Computed values

NH-decorated O vacancy near the interface of amorphous Al2O3 on a MoS2 monolayer, 1.5 Å into the a-Al2O3 from interface 1 by HISS (remark: one site in one model; shallow levels aren't counted) -> q_stable at EF = EV(monolayer MoS2) 1 e, most stable charge state for EF at the CBM of single-layer MoS2 0.00 e